First-principles data

intermetallic Ba4MnRh4Cu (P2/m, #10)
functional: r²SCAN
remark: the magnetic order is undecided
largest atomic magnetic moment: 3.85 μB
saturation magnetization: 0.02 T
absolute value of the spin polarization at E_F: 8 %
ferromagnetic stabilization energy relative to the lowest competing magnetic order: -75 meV per magnetic atom

K8Ba8Nb8TeS31 (Pm)
functional: HSEsol
volume: 29 Å³ per atom

GeSiAs (C2/m, #12)
functional: HSE
computed E_gap: 1.2 eV

NaCu3Zr2O6 (sodium copper zirconium oxide) (P63/mcm, #193)
functional: the study of doping limits (r2SCAN, against HSE06's band edges)
p-type doping limit relative to the valence band maximum: 0.29 eV
n-type doping limit below the CBM: 1.79 eV